[PBEsol at r²SCAN's lattice] HfO2 (space group Pca21), Ta on Hf's site next to interstitial H, charge -2, C1 symmetry: bond length H-Ta (at the defect) = 1.791 Å